NdTa<sub>2</sub>O<sub>6</sub> (Pmma)
functional: DFT (r2SCAN)
width of the transparency window above the lowest plasmon: 0.00 eV
width of the hyperbolic energy window: 0.39 eV
C* (CIE L*C*h): 22
CIE L*: 28
CIELAB a*: 21
b* component in CIE L*a*b* color space: -8

CaGa2Al2Ti5N10 (P3m1), spin-orbit: if heavy
functional: isotropic Eliashberg theory in r2SCAN
T<sub>c</sub> (isotropic Migdal–Eliashberg): 18.2 K